formula & symmetry & theory & calculated band gap [eV] \\
\hline
LiSr2PaS5 & Cmc21 & DFT-HSE06 & 2.4 \\